We ran PET-OMAD-S (machine-learned potential) on Ti2CAs in R-3m (remark: doubtful: it relaxed to a cell whose proportions differ from the given one's by over 8%; without LO-TO splitting) and found that its maximum zone-center phonon frequency (no LO-TO splitting) is 623 1/cm.
When monoclinic CaYLi₂Pb₂ in C2/m, monoclinic is calculated with DFT-PBEsol, the cell volume per atom is 24.3 Å3/atom.
When the (0001) surface of MgAg4Al2 in R-3m (13.9 Å film) is calculated with PET-OMat-S (machine-learned potential), the surface energy per unit area is 0.64 J/m².
We ran DFT-r2SCAN on an orthorhombic VGaO₃(1 1 0) slab in Cmcm, orthorhombic (thickness t = 9.0 Å) (remark: not the ground state) and found that its maximum local spin moment is 1.473 Bohr magnetons.
We ran HISS on monoclinic Hf₆Ta₂Si₂GeC in C2, monoclinic and found that its electronic DOS in a window of about ±0.4 eV centered on the Fermi energy is 0.296 states/eV per atom and its Hf₃TaSiGe–Hf₃TaSiC mixing energy (Aem2 endmembers as reference) is 53.88 meV atom⁻¹.
We ran DFT-HSE06 on Zn substituting for Ga in Sc2Ir3Ga in P-3m1 (1 in 6) and found that its electronic DOS in a window of about ±0.4 eV centered on the Fermi energy is 0.152 states/eV per atom.
When Pt2Ni12Si7 in P-6 is calculated with DFT-PBEsol, the bulk elastic modulus is 221 GPa.
We ran DFT (LDA) on a sheet of monoclinic TlCdFBr₂ in P2₁/m, monoclinic (layer number N = 1) and found that its valence band maximum below the vacuum level is 6.54 eV.
We ran DFT-HSE06 on monoclinic PbSn₅Se₅S in Cm, monoclinic (remark: doubtful: it includes the strain energy of another functional's geometry) and found that its PbSn₅Se₆–PbSn₅S₆ mixing energy (C2/m endmembers as reference) is 2.288 meV atom⁻¹.
We ran r²SCAN+rVV10 on neutral V_P (4-fold site) in tetragonal Y₂MnNi₄P₃ in P-4m2, tetragonal (cell size N_atoms = 40) and found that its electronic DOS in a window of about ±0.4 eV centered on the Fermi energy is 0.577 states/eV per atom, its spin polarization around the Fermi energy is 1.21 %, its total spin moment ms of the cell is 15.41 Bohr magnetons and its maximum local spin moment is 3.714 Bohr magnetons.
We ran optB88-vdW on tetragonal In₅Se₈ in I-4m2, tetragonal (remark: doubtful: the cells may differ in a second way, such as a distortion that only some of them made, so their differences needn't come from the stated change) and found that its electronic DOS in a window of about ±0.4 eV centered on the Fermi energy is 0.645 states/eV per atom.
We ran DFT-PBEsol on Si substituting for Ge in Sc2Rh5B2Ge in P4/mbm (1 in 4) and found that its electronic DOS in a window of about ±0.4 eV centered on the Fermi energy is 0.269 states/eV per atom.
When MoNi2Al in P4/mmm is calculated with DFT-r2SCAN, the electronic DOS in a window of about ±0.2 eV centered on the Fermi energy is 0.779 states/eV per atom and the Fermi velocity averaged over the Fermi surface is 3.961 10⁵ m/s.
When trigonal Ba₃Se₂Po in P-3m1, trigonal is calculated with PET-MAD-S 1.6 (machine-learned potential), the cell volume per atom is 39.3 Å3/atom.
When a (11-20) film of SrCuAs (~8 Å thick, indexed on the ordered crystal's axes, outermost As replaced by Bi) is calculated with DFT (LDA), the E_vac − EF is 3.59 eV.
When Ru_Fe in tetragonal FeIr₇ in I4/mmm, tetragonal (1/4 substitution) is calculated with DFT (LDA), the electronic DOS in a window of about ±0.4 eV centered on the Fermi energy is 0.954 states/eV per atom, the spin polarization around the Fermi energy is 0.97 % and the maximum local spin moment is 2.646 Bohr magnetons.
When tetragonal Ba₂LiAg₃Ge₄ in P-4m2, tetragonal is calculated with DFT (LDA), the electronic DOS in a window of about ±0.4 eV centered on the Fermi energy is 0.528 states/eV per atom.
We ran r²SCAN+rVV10 on Ge substituting for Al in Sr3TaAl2O9 in P-3m1 (1 in 6) and found that its electronic DOS in a window of about ±0.4 eV centered on the Fermi energy is 0.299 states/eV per atom.
When the (100) surface of MgLaNO in Pca21 (14.2 Å film) is calculated with DFT-r2SCAN, the valence band maximum below the vacuum level is 3.46 eV.
We ran DFT-PBEsol on a tetragonal Ni₈Sb(1 1 0) slab in I4/mmm, tetragonal (thickness t = 10.6 Å) and found that its net magnetic moment μ is 0.25 μ_B/atom.
When rhombohedral Ba₂BiI in R-3m, rhombohedral is calculated with r²SCAN+D4+SOC, the harmonic average of the effective mass of holes over crystal directions is 0.455 m_0.
We ran DFT-r2SCAN on orthorhombic LuInO₃ in Pnma, orthorhombic and found that its formation energy from the elements is -2.78 eV/atom.
When a hexagonal SrPdSb(11-20) slab in P6₃/mmc, hexagonal (thickness t = 11.2 Å) is calculated with DFT-PBEsol, the E_vac − EF is 4.03 eV.
When Ni substituting for In in InN in F-43m (1 in 16) is calculated with DFT-PBEsol, the total spin moment ms of the cell is 2.926 Bohr magnetons and the maximum local spin moment is 1.550 Bohr magnetons.